1L α-In2Se3, at -4% biaxial strain, in a form with sixfold metals and the middle anion moved towards a lower metal, on the polar form's lattice; r2SCAN+rVV10 (remark: not checked against measurements); total energy referenced to the polar state: -91.03 meV per 5-atom cell
2D In2S3 monolayer of the α-In2Se3 structure type, at +2% biaxial strain, in a form that is polar, but stacked as AbBaC, on the polar form's lattice; DFT (PBEsol) (remark: not checked against measurements); total energy referenced to the polar state: 4.42 meV per 5-atom cell